First-principles data

We ran RPBE on F at the coincidence interface of Rh(111) with Si-terminated 3C-SiC(111) (one solute atom per 0.75 nm², matched at 4:3 surface cells, rotated by 30°, SiC strained by 0.7% and 0.7%) (remark: not checked against measurements; an idealized interface, with no sites tried inside the SiC) and found that its E_seg at the most favorable segregation site, relative to a substitutional site in bulk Rh (negative if bound) is -2.17 eV. When MoSi2 (C11b), (101)[010] symmetric tilt grain boundary is calculated with DFT-r2SCAN (remark: not checked against measurements), the interfacial energy of the grain boundary is 0.573 J/m² and the GB excess volume per unit area is 0.08 Å. We ran DFT-PBEsol on an ordered alloy formed by replacing 1 out of every 6 Al atoms with Ga in AlN in P6_3mc (B4 parent lattice, cell formula Al5GaN6, cell symmetry P31m, total charge 0, shear plane (10-10), shear direction [-12-10], all other stresses zero) (remark: not checked against measurements; earlier instabilities weren't tested) and found that its theoretical shear strength at the first true-stress peak is 17.4 GPa, its engineering shear strain at peak shear stress is 22.9 % and its change in ideal shear strength relative to the pure host is 3.9 %. When gaseous CdCl⁻ (singlet, anion of: cadmium monochloride) is calculated with ωB97X-D3(BJ), the Hirshfeld charge q(Cd) is -0.32 e and the Hirshfeld charge q(Cl) is -0.68 e. We ran PBEsol ΔSCF on r2SCAN+rVV10 geometries on a surface Si atom (bonded to 3 Ge, and to O of the adsorbate; 1.2 Å below the adsorbate-free surface's top heavy atom) beside reacted O3 (split into O (on Si) and O2 (on Ge and Si)) on H-terminated Si0.5Ge0.5(100)-(2×1) (one H per dimer atom) (surface concentration Γ = 0.82 nm⁻²) (remark: one random arrangement of the alloy; other products may be lower) and found that its Si 2p3/2 binding energy (referenced to the vacuum level of the adsorbate-free surface, calibrated to one measured line) is 104.85 eV and its XPS chemical shift of Si 2p3/2 from the substrate component is 0.77 eV. We ran r2SCAN with semicore states on a Zn atom (bonded to 4 O at 1.97 to 2.05 Å) in In-Zn-O in the amorphous phase (In:Zn at. ratio 1:1) (quenched structure 4, no defects) (remark: such values missed their lab check; a learned potential made the glass; the sign means little, as η is near 1) and found that its QCC C_Q for Zn-67 is -13.5 MHz. We ran rev-vdW-DF2 on CH3NH2 adsorbed on Ir(111) and found that its minimum bond length from adsorbed-species nitrogen to surface iridium is 2.15 Å, its r(C–H) within the adsorbate is 1.10 Å, its r(C–N) within the adsorbate is 1.48 Å and its r(N–H) within the adsorbate is 1.03 Å. When a Zn atom (neighbours O at 1.87, 1.91, 1.99 and 2.15 Å; nearest metal Ga at 3.10 Å; 1.85 Å from the defect) at an O vacancy (charge +2; the missing O was bonded to 1 In, 1 Ga and 2 Zn; nearest metals Zn at 1.9 Å, Ga at 2.0 Å, In at 2.0 Å, Zn at 2.7 Å and Zn at 3.7 Å) in amorphous multicomponent oxide with In, Ga and Zn cations in a mole ratio of 2:1:1 is calculated with LAK ΔSCF on r2SCAN geometries (remark: not checked against measurements; a learned potential made the glass; includes a lasting rearrangement of the glass; without the cell's charged background, about 0.2 eV higher per unit of positive charge), the ΔBE(Zn 2p) relative to the Zn mean in the defect-free film is 0.24 eV. We ran r2SCAN ΔSCF on r2SCAN+rVV10 geometries on a C atom (in C8H19MoN2O; bonded to 3 H and C; one of 6 alike) of the adsorbed product of the step O-Mo(NtBu)2(NMe2)* + H2O → O-Mo(NtBu)2(OH)* + HNMe2 (earlier: Mo(NtBu)2(NMe2)2 binds at O-H and loses NMe2 as HNMe2) on silanol-terminated SiO2 (α-cristobalite, (101) face) with 4.9 single ≡Si–OH sites per nm² (surface concentration Γ = 0.61 nm⁻²) (remark: not checked against measurements; the product may have lower forms) and found that its core-level C 1s binding-energy shift (relative to C bonded to 3 H and C in gaseous Mo(NtBu)2(NMe2)2) is 0.25 eV, its initial-state part of the C 1s shift (relative to C bonded to 3 H and C in gaseous Mo(NtBu)2(NMe2)2) is 0.79 eV and its final-state (screening) part of the C 1s shift (relative to C bonded to 3 H and C in gaseous Mo(NtBu)2(NMe2)2) is -0.54 eV. We ran B2GP-PLYP-D3(BJ)//ωB97X-D3(BJ) on the gas-phase dissociative ionization e⁻ + TaO(OMe)2 → TaO(OMe) + OCH3⁺ (rearranged) + 2 e⁻ (remark: not checked against measurements) and found that its thermochemical onset at 0 K is 12.32 eV. When N2H4* dissociation to 2 NH2* on Mo(110) pre-covered with 6.2 Br atoms/nm² (cell cross-section 1.12 nm^2) is calculated with r2SCAN+rVV10//rev-vdW-DF2 (remark: not checked against measurements), the ΔrE for separately adsorbed species is -2.67 eV. When an In atom (bonded to 6 O; to 7 O without the defect; 2.31 Å from the defect) at an O vacancy (charge +2; the missing O was bonded to 3 In and 1 Zn; nearest metals Zn at 2.1 Å, In at 2.2 Å, In at 2.3 Å, In at 2.3 Å and Ga at 3.4 Å) in amorphous In-Ga-Zn oxide (In:Ga:Zn = 10:1:1) is calculated with DFT-r2SCAN (remark: not checked against measurements; a learned potential made the glass; without the cell's charged background, about 0.2 eV higher per unit of positive charge; with the core hole its sign may differ), the initial-state chemical shift of the In 1s binding energy from its mean in the defect-free film is -0.27 eV and the In 1s binding energy shift in the initial-state approximation, relative to the same atom without the defect is -0.32 eV.